Formula; Space group; Theory; Remark; Result
CaMnS2O8; C2/m; B3LYP; -; "Hill shear modulus 31.60 GPa; Young's modulus E in the Hill approximation 79.61 GPa; largest on-site spin moment 4.418 μ_B; Poisson's ratio (Voigt–Reuss–Hill average) 0.260; longitudinal wave velocity of the polycrystalline aggregate 5.750 km/s; transverse acoustic velocity vT in polycrystalline form 3.277 km/s"
CaAl2TiO6; #148; rigid-ion Morse (force field); -; "Hill shear modulus 62.12 GPa; Young's modulus E in the Hill approximation 160.6 GPa; single-crystal elastic constant C11 317.9 GPa; single-crystal elastic constant C12 129.4 GPa; single-crystal elastic constant C13 70.23 GPa; single-crystal elastic constant C33 129.4 GPa"
NaGeAs; #160; vdW-DF; -; "Hill shear modulus 17.56 GPa; Young's modulus E in the Hill approximation 43.85 GPa; single-crystal elastic constant C11 71.42 GPa; single-crystal elastic constant C12 14.61 GPa; single-crystal elastic constant C13 14.08 GPa"
ordered In0.8Al0.2Sb; #160; GGA-PBEsol; -; "Hill shear modulus 21.78 GPa; Young's modulus E in the Hill approximation 56.16 GPa; single-crystal elastic constant C11 77.22 GPa; single-crystal elastic constant C12 30.26 GPa; single-crystal elastic constant C13 25.44 GPa; single-crystal elastic constant C33 82.80 GPa"
LaAg2Au2In; #44; GGA-PBEsol; -; "Hill shear modulus 32.85 GPa; Young's modulus E in the Hill approximation 89.14 GPa; ω_max(Γ) of the simulation cell 218.9 cm⁻¹; Poisson's ratio (Voigt–Reuss–Hill average) 0.357; longitudinal wave velocity of the polycrystalline aggregate 3.553 km/s; transverse acoustic velocity vT in polycrystalline form 1.677 km/s"
In4Al2NSb2As3; #6; GGA-PBEsol; -; "Hill shear modulus 25.79 GPa; Young's modulus E in the Hill approximation 67.52 GPa; ω_max(Γ) of the simulation cell 485.3 cm⁻¹; ΔH_mix relative to In4Al2NSb5 (Pm) and In4Al2NAs5 (Pm) 16.70 meV atom⁻¹; Poisson's ratio (Voigt–Reuss–Hill average) 0.309; empirical-model Hv 3.894 GPa"
ordered HgS0.2Se0.8; #160; Stillinger-Weber (force field); -; "Hill shear modulus 19.74 GPa; Young's modulus E in the Hill approximation 52.86 GPa; single-crystal elastic constant C11 83.66 GPa; single-crystal elastic constant C12 41.85 GPa; single-crystal elastic constant C13 38.59 GPa; single-crystal elastic constant C33 86.33 GPa"
Pb2HfTiSe6; #2; GGA-PBEsol; -; "Hill shear modulus 14.18 GPa; Young's modulus E in the Hill approximation 37.11 GPa; ω_max(Γ) of the simulation cell 274.1 cm⁻¹; Poisson's ratio (Voigt–Reuss–Hill average) 0.308; longitudinal wave velocity of the polycrystalline aggregate 2.653 km/s; transverse acoustic velocity vT in polycrystalline form 1.396 km/s"
ordered Sc0.6In0.4N; #12; PET-MAD-S 1.6 (machine-learned potential); -; "Hill shear modulus 122.8 GPa; Young's modulus E in the Hill approximation 305.2 GPa; Poisson's ratio (Voigt–Reuss–Hill average) 0.243; longitudinal wave velocity of the polycrystalline aggregate 7.697 km/s; transverse acoustic velocity vT in polycrystalline form 4.484 km/s; Debye temperature from elastic constants 650.2 K"
ordered W1.5Mo3.5Ta; #71; EAM (force field); -; "Hill shear modulus 118.6 GPa; Young's modulus E in the Hill approximation 310.2 GPa; ω_max(Γ) of the simulation cell 251.5 cm⁻¹; ΔH_mix relative to WMo3 (Fm-3m) and WTa3 (Fm-3m) -34.61 meV atom⁻¹; Poisson's ratio (Voigt–Reuss–Hill average) 0.308; longitudinal wave velocity of the polycrystalline aggregate 5.599 km/s"
GaAl4BP6; #8; GFN1-xTB (tight binding); -; "Hill shear modulus 39.95 GPa; Young's modulus E in the Hill approximation 102.5 GPa; Poisson's ratio (Voigt–Reuss–Hill average) 0.283; empirical-model Hv 6.033 GPa; longitudinal wave velocity of the polycrystalline aggregate 7.128 km/s; transverse acoustic velocity vT in polycrystalline form 3.922 km/s"
Nb2PdC; #166; SevenNet-0 (machine-learned potential); -; "Hill shear modulus 50.78 GPa; Young's modulus E in the Hill approximation 140.6 GPa; single-crystal elastic constant C11 271.6 GPa; single-crystal elastic constant C12 143.4 GPa; single-crystal elastic constant C13 178.2 GPa; single-crystal elastic constant C33 282.9 GPa"
LaBiO2Se; P21/m; GGA-PBEsol; -; "Hill shear modulus 19.75 GPa; Young's modulus E in the Hill approximation 54.73 GPa; Poisson's ratio (Voigt–Reuss–Hill average) 0.385; longitudinal wave velocity of the polycrystalline aggregate 3.788 km/s; transverse acoustic velocity vT in polycrystalline form 1.636 km/s"
Cd2Zn2SeTe3; #156; PET-OMat-S (machine-learned potential); -; "Hill shear modulus 15.72 GPa; Young's modulus E in the Hill approximation 41.57 GPa; single-crystal elastic constant C11 57.71 GPa; single-crystal elastic constant C12 29.68 GPa; single-crystal elastic constant C13 25.15 GPa; single-crystal elastic constant C33 77.46 GPa"
Ta2NiAl3; #194; EAM (force field); doubtful: it relaxed to a cell whose proportions differ from the given one's by over 8%; "Hill shear modulus 33.90 GPa; Young's modulus E in the Hill approximation 93.17 GPa; single-crystal elastic constant C11 166.8 GPa; single-crystal elastic constant C12 96.50 GPa; single-crystal elastic constant C13 98.64 GPa; single-crystal elastic constant C33 193.5 GPa"
InAl5P6; #21; PET-OMAD-S (machine-learned potential); -; "Hill shear modulus 39.64 GPa; Young's modulus E in the Hill approximation 102.0 GPa; Poisson's ratio (Voigt–Reuss–Hill average) 0.287; empirical-model Hv 5.985 GPa; longitudinal wave velocity of the polycrystalline aggregate 6.827 km/s; transverse acoustic velocity vT in polycrystalline form 3.733 km/s"